DFT results

According to DFT (LDA), monoclinic HgCsBrICl [P2<sub>1</sub>/m, No. 11] (remark: doubtful: it includes the strain energy of another functional's geometry) has an energy of mixing from CsHgBrI2 and CsHgBrCl2 in the P21/m structure of -1.974 meV/atom.